First-principles data

| compound | space group | method | electrical resistivity due to phonon scattering at 77 K in the Ziman approximation, using r2SCAN with any correction for spin-orbit interaction [μΩ cm] |
|---|---|---|---|
| titanium tantalum aluminum carbide Ti$_{2}$TaAlC$_{2}$ | P6$_{3}$/mmc | the Boltzmann equation for a metal (r²SCAN, scaled by Ziman's formula, with PBEsol's spin-orbit correction) | 2.15 |